Computed values

| formula | space group | system | functional | remark | surface energy [J/m^2] |
|---|---|---|---|---|---|
| NbMoPt4(110) slab | Pmmm, no. 47 | thickness t = 6.8 Å | WC | doubtful: it includes the strain energy of another functional's geometry | 2.4 |
| Ta2Ru3(110) slab | I4/mmm, no. 139 | thickness t = 8.9 Å | PET-MAD-S 1.6 (machine-learned potential) | - | 2.7 |
| Mo3GeSi5(010) slab | Imm2, no. 44 | thickness t = 19.3 Å | DFT-r2SCAN | - | 2.9 |
| CaCuP2(100) slab | Cmcm, no. 63 | thickness t = 10.2 Å | DFT (LDA) | doubtful: it includes the strain energy of another functional's geometry | 1.2 |
| La3Rh2CuIn3(10-10) slab | P-62m, no. 189 | thickness t = 6.5 Å | vdW-DF2 | doubtful: it includes the strain energy of another functional's geometry | 0.8 |
| FrKCl2(11-20) slab | R-3m, no. 166 | thickness t = 9.3 Å | PET-MAD-S 1.6+D3(BJ) (machine-learned potential) | - | 0.3 |
| LaScAl2 | P4/mmm | (110) surface, 5.0 Å film | PET-OMat-S (machine-learned potential) | - | 0.9 |
| V3Mo2Rh(110) slab | P4/mmm, no. 123 | thickness t = 6.4 Å | DFT-r2SCAN | - | 2.8 |
| HgS (mercury(II) sulfide) | P4_2/mnm, no. 136 | (100) slab, thickness t = 14.3 Å | DFT-PBEsol | - | 0.1 |
| RbKCaH4(100) slab | I4mm, no. 107 | thickness t = 4.4 Å | DFT-r2SCAN | - | 0.3 |
| Mg2Cd2Se3Te(11-20) slab | R3m, no. 160 | thickness t = 4.3 Å | r2SCAN+D3(BJ)-ATM | doubtful: it includes the strain energy of another functional's geometry | 0.4 |
| Ru2Ni3Cu2(11-20) slab | R3m, no. 160 | thickness t = 3.9 Å | MACE-MPA-0 (machine-learned potential) | - | 2.1 |
| Y4ScS4(101) slab | I4/m, no. 87 | thickness t = 9.1 Å | DFT (LDA) | doubtful: it includes the strain energy of another functional's geometry | 1.3 |
| Sr2Pt2In(100) slab | C2/c, no. 15 | thickness t = 5.0 Å | DFT-PBEsol | - | 0.8 |
| CdS | P42/mnm | (001) surface, 10.4 Å film | DFT-PBEsol | - | 0.5 |
| La2Rh2Bi(100) slab | P4/mbm, no. 127 | thickness t = 11.5 Å | WC | doubtful: it includes the strain energy of another functional's geometry | 1.1 |
| Au7Ag5(010) slab | C2/m, no. 12 | thickness t = 8.6 Å | PET-OMAD-S (machine-learned potential) | - | 1.3 |
| CoNi(10-11) slab | R-3m, no. 166 | thickness t = 8.5 Å | r2SCAN+rVV10 | doubtful: it includes the strain energy of another functional's geometry | 2.8 |
| Ta3W2Mo2(010) slab | P-1, no. 2 | thickness t = 17.9 Å | PET-MAD-S 1.6 (machine-learned potential) | doubtful: a label or description may not fit the structure that was computed | 3.4 |
| Ti4RhPd(110) slab | P4/mmm, no. 123 | thickness t = 8.6 Å | PET-MAD-S 1.6 (machine-learned potential) | - | 2.2 |
| AuAg3In(11-20) slab | R3m, no. 160 | thickness t = 7.4 Å | DFT (LDA) | doubtful: it includes the strain energy of another functional's geometry | 1.2 |
| Mg2PdAu8(001) slab | C2/m, no. 12 | thickness t = 18.6 Å | r2SCAN+rVV10 | doubtful: it includes the strain energy of another functional's geometry | 1.5 |
| LaIrPtSi2(100) slab | P4/nmm, no. 129 | thickness t = 8.4 Å | mBEEF | doubtful: it includes the strain energy of another functional's geometry | 1.6 |
| Si2CSn(100) slab | Fmm2, no. 42 | thickness t = 12.8 Å | DFT (LDA) | doubtful: it includes the strain energy of another functional's geometry | 1.1 |
| In2Sn5(100) slab | Immm, no. 71 | thickness t = 8.4 Å | GAM | doubtful: it includes the strain energy of another functional's geometry | 0.3 |
| ScPd7As2(100) slab | I4/mmm, no. 139 | thickness t = 8.0 Å | HISS | doubtful: it includes the strain energy of another functional's geometry | 1.2 |
| Ga2Sn2Bi(100) slab | P4/mbm, no. 127 | thickness t = 8.6 Å | HSE12s | doubtful: it includes the strain energy of another functional's geometry | 0.4 |
| Ca2AuGa(110) slab | Amm2, no. 38 | thickness t = 9.1 Å | DFT-HSE06 | doubtful: it includes the strain energy of another functional's geometry | 0.7 |
| InAl4As3Sb2 | Cm | (010) surface, 4.2 Å film | DFT-r2SCAN | - | 0.5 |
| MgHf2Zr(110) slab | P4mm, no. 99 | thickness t = 6.6 Å | DFT-HSE06 | doubtful: it includes the strain energy of another functional's geometry | 1.7 |
| pyrite-type PbO2 | Pa-3 | (110) surface, 7.6 Å film | SG4 | doubtful: it includes the strain energy of another functional's geometry | 0.9 |
| Fe6CoPd5 | Immm | (001) surface, 5.6 Å film | EAM (force field) | - | 1.7 |